Calculated properties

* GeAsSe (Pnna), Te_{Se}, in the growth that favours it most, with chemical potentials relative to the elements of 0 eV for Te and -0.45 eV for Se: r2SCAN+rVV10 with HSE06 band edges (remark: not checked against measurements) E_form at the VBM (q = +2) 0.56 eV, E_form at the VBM (q = 0) 0.09 eV, E_form (E_F at midgap) 0.09 eV
* MgZn₇Se₈ (F-43m), P_{Mg}, an ordered alloy, in the growth that favours it most, with chemical potentials relative to the elements of 0 eV for P and -2.59 eV for Mg: r2SCAN with HSE06 band edges (remark: not checked against measurements) E_form at the VBM (q = +2) 0.34 eV, E_form at the VBM (q = +1) 0.86 eV, E_form at the VBM (q = 0) 2.52 eV, E_form at the VBM (q = -1) 4.71 eV, E_form (E_F at midgap) 2.11 eV
* Al₇BN₈ (Cm), Cr_{B}, an ordered alloy, in the growth that favours it most, with chemical potentials relative to the elements of -0.72 eV for Cr and -1.72 eV for B: r2SCAN with HSE06 band edges (remark: the host itself is unstable; the chemical potentials are unsure; not checked against measurements) E_form at the VBM (q = +2) -3.67 eV, E_form at the VBM (q = +1) -3.21 eV, E_form at the VBM (q = 0) -0.83 eV, E_form at the VBM (q = -1) 2.54 eV, E_form at the VBM (q = -2) 7.25 eV, E_form at the VBM (q = -3) 12.68 eV
* YAG (Y₃Al₅O₁₂) (Ia-3d), N_{O}, with the pure elements as reservoirs: HSE06 hybrid DFT (remark: not checked against measurements) E_form at the VBM (q = +3) 0.74 eV
* zinc-blende InSb, I_{Sb}, in the growth that favours it most, with chemical potentials relative to the elements of -1.06 eV for I and -0.41 eV for Sb: r2SCAN+rVV10 with HSE06 band edges (remark: an unsure finite-size correction; not checked against measurements) E_form at the VBM (q = +2) 0.37 eV, E_form (E_F at midgap) 0.73 eV
* BN (F-43m), interstitial Si, in the growth that favours it most, with chemical potentials relative to the elements of 0 eV for Si: r2SCAN with HSE06 band edges (remark: a lower state may be missing; the guest may have taken a host atom's site; an unsure finite-size correction; not checked against measurements) E_form at the VBM (q = +4) 4.28 eV
* Ga3AlP4 (P-43m), interstitial W, an ordered alloy, in the growth that favours it most, with chemical potentials relative to the elements of 0 eV for W: r2SCAN with HSE06 band edges (remark: a lower state may be missing; an unsure finite-size correction; not checked against measurements) E_form at the VBM (q = +3) 3.03 eV
* MgZnO₂ (Pmc2₁), Ru_{Zn}, an ordered alloy, in the growth that favours it most, with chemical potentials relative to the elements of 0 eV for Ru and -1.49 eV for Zn: r2SCAN with HSE06 band edges (remark: the host itself is unstable; the chemical potentials are unsure; an unsure finite-size correction; not checked against measurements) E_form at the VBM (q = +3) -2.42 eV
* rhombohedral Bi2Te3 (R-3m), As on Te's site, on the 6c site with 3 Bi + 2 Te neighbours at a mean 3.36 Å, with the pure elements as reservoirs: HSE06 hybrid DFT (remark: not checked against measurements) E_form at the VBM (q = +1) 1.20 eV